SevenNet-0 (machine-learned potential) gives InAlSe3 [P63/mmc] (remark: without LO-TO splitting) a highest Γ-point phonon frequency of 324 cm⁻¹.
PBE gives ordered TaAs₀.₅P₀.₅ [Imm2] (+4.5% uniaxial strain along [010], other dimensions held) (remark: without LO-TO splitting) a highest Γ-point phonon frequency of 361 cm⁻¹.